First-principles data

With HSE06 with spin-orbit coupling where it matters, averaged at 300 K, over all directions, we obtain for cubic zinc nitride a ⟨m_h*⟩ (HSE06) of 1.09 m_0.

Calculations on Tl4In3AlS8 in P4/nbm with HSE06 with spin-orbit coupling where it matters, averaged at 300 K, over all directions yield a ⟨m_h*⟩ (HSE06) of 0.59 m_0.

With HSE06 with spin-orbit coupling where it matters, averaged at 300 K, over all directions, we obtain for Rb2CdZnH2Te2 in No. 11 (carriers: holes) a ⟨m_h*⟩ (HSE06) of 0.80 m_0.

Calculations on magnesium zinc beryllium telluride (MgZnBe2Te4) in No. 4 with HSE06 with spin-orbit coupling where it matters, averaged at 300 K, over all directions yield a ⟨m_h*⟩ (HSE06) of 0.53 m_0.

With HSE06 with spin-orbit coupling where it matters, averaged at 300 K, over all directions, we obtain for thulium gold sulfide (TmAuS2) in No. 166 (remark: without spin-orbit coupling) a ⟨m_h*⟩ (HSE06) of 0.55 m_0.

Calculations on HgW2Se2S2 in No. 164 (carriers: both) with HSE06 with spin-orbit coupling where it matters, averaged at 300 K, over all directions yield a ⟨m_h*⟩ (HSE06) of 0.41 m_0.

With HSE06 with spin-orbit coupling where it matters, averaged at 300 K, over all directions, we obtain for Mg6SbAsN2 in No. 123 a ⟨m_h*⟩ (HSE06) of 0.40 m_0.

With HSE06 with spin-orbit coupling where it matters, averaged at 300 K, over all directions, we obtain for CdAl2P4H4 in No. 82 (carriers: holes) a ⟨m_h*⟩ (HSE06) of 0.94 m_0.

With HSE06 with spin-orbit coupling where it matters, averaged at 300 K, over all directions, we obtain for ordered Mg0.75Zn0.25O in No. 139 (carriers: holes) a ⟨m_h*⟩ (HSE06) of 0.83 m_0.

With HSE06 with spin-orbit coupling where it matters, averaged at 300 K, over all directions, we obtain for zinc beryllium selenide (ZnBe3Se4) in No. 31 (carriers: holes) a ⟨m_h*⟩ (HSE06) of 0.63 m_0.

With HSE06 with spin-orbit coupling where it matters, averaged at 300 K, over all directions, we obtain for GaAlP2 in P-4m2 a ⟨m_h*⟩ (HSE06) of 0.59 m_0.

Calculations on magnesium cadmium sulfide (Mg2CdS3) in No. 36 (carriers: holes) with HSE06 with spin-orbit coupling where it matters, averaged at 300 K, over all directions yield a ⟨m_h*⟩ (HSE06) of 1.81 m_0.

With HSE06 with spin-orbit coupling where it matters, averaged at 300 K, over all directions, we obtain for BaAgCuGeS4 in No. 5 (carriers: holes) a ⟨m_h*⟩ (HSE06) of 0.63 m_0.

With HSE06 with spin-orbit coupling where it matters, averaged at 300 K, over all directions, we obtain for AgGaSi3H2Br2Cl in No. 12 a ⟨m_h*⟩ (HSE06) of 0.56 m_0.

Calculations on AgGaSi3H2Cl3 in No. 2 with HSE06 with spin-orbit coupling where it matters, averaged at 300 K, over all directions yield a ⟨m_h*⟩ (HSE06) of 0.53 m_0.

Calculations on magnesium beryllium telluride (MgBe3Te4) in No. 31 (carriers: holes) with HSE06 with spin-orbit coupling where it matters, averaged at 300 K, over all directions yield a ⟨m_h*⟩ (HSE06) of 0.48 m_0.

Calculations on TlInS2 in C2/c (carriers: holes) with HSE06 with spin-orbit coupling where it matters, averaged at 300 K, over all directions yield a ⟨m_h*⟩ (HSE06) of 0.47 m_0.

Calculations on barium calcium lead sulfide (BaCa2Pb4S7) in No. 12 (carriers: holes) with HSE06 with spin-orbit coupling where it matters, averaged at 300 K, over all directions yield a ⟨m_h*⟩ (HSE06) of 0.56 m_0.

Calculations on samarium indium sulfide (SmInS2) in No. 166 with HSE06 with spin-orbit coupling where it matters, averaged at 300 K, over all directions (remark: without spin-orbit coupling) yield a ⟨m_h*⟩ (HSE06) of 0.31 m_0.

Calculations on AgMg2AlTe4 in I-42m with HSE06 with spin-orbit coupling where it matters, averaged at 300 K, over all directions yield a ⟨m_h*⟩ (HSE06) of 0.83 m_0.

With HSE06 with spin-orbit coupling where it matters, averaged at 300 K, over all directions, we obtain for CaBePF in No. 166 (carriers: holes) a ⟨m_h*⟩ (HSE06) of 0.81 m_0.

With HSE06 with spin-orbit coupling where it matters, averaged at 300 K, over all directions, we obtain for Cu2CdGeSeS3 in No. 8 a ⟨m_h*⟩ (HSE06) of 0.80 m_0.

Calculations on Cu2HgGeTeS3 in No. 8 with HSE06 with spin-orbit coupling where it matters, averaged at 300 K, over all directions yield a ⟨m_h*⟩ (HSE06) of 0.68 m_0.

With HSE06 with spin-orbit coupling where it matters, averaged at 300 K, over all directions, we obtain for ordered Mg0.25Hg0.75Te in No. 215 a ⟨m_h*⟩ (HSE06) of 0.51 m_0.

Calculations on Mg2ZnP3H3 in No. 5 (carriers: holes) with HSE06 with spin-orbit coupling where it matters, averaged at 300 K, over all directions yield a ⟨m_h*⟩ (HSE06) of 0.64 m_0.

With HSE06 with spin-orbit coupling where it matters, averaged at 300 K, over all directions, we obtain for Tl4ScIn3S8 in Cc (carriers: holes) a ⟨m_h*⟩ (HSE06) of 1.43 m_0.

With HSE06 with spin-orbit coupling where it matters, averaged at 300 K, over all directions, we obtain for Al2Te3 in Cmc21 (carriers: holes) a ⟨m_h*⟩ (HSE06) of 0.59 m_0.

Calculations on AgGeH2SI3 in No. 9 (carriers: holes) with HSE06 with spin-orbit coupling where it matters, averaged at 300 K, over all directions yield a ⟨m_h*⟩ (HSE06) of 0.63 m_0.

With HSE06 with spin-orbit coupling where it matters, averaged at 300 K, over all directions, we obtain for ordered CdTe0.75Se0.25 in No. 25 a ⟨m_h*⟩ (HSE06) of 0.48 m_0.

Calculations on silver scandium sulfide (AgScS2) in No. 62 (carriers: holes) with HSE06 with spin-orbit coupling where it matters, averaged at 300 K, over all directions yield a ⟨m_h*⟩ (HSE06) of 0.81 m_0.

Calculations on cadmium zinc beryllium selenide (CdZn4Be3Se8) in No. 1 (carriers: holes) with HSE06 with spin-orbit coupling where it matters, averaged at 300 K, over all directions yield a ⟨m_h*⟩ (HSE06) of 0.57 m_0.

With HSE06 with spin-orbit coupling where it matters, averaged at 300 K, over all directions, we obtain for lutetium gold oxide (LuAuO2) in No. 166 a ⟨m_h*⟩ (HSE06) of 0.68 m_0.